Calculated properties

When HfTaNiP (hafnium tantalum nickel phosphide) (space group #11) is calculated with r2SCAN meta-GGA, the interband imaginary permittivity ε″ at 3 eV is 15 and the interband imaginary permittivity ε″ at 5 eV is 12.
When YNi3Si (space group P4mm) is calculated with r2SCAN meta-GGA, the rigidity modulus is 62.2 GPa, the E is 163 GPa, the Poisson's ratio σ is 0.31, the D_calc is 6.74 g cm⁻³, the K is 144 GPa and the elastic anisotropy (universal index) is 0.51.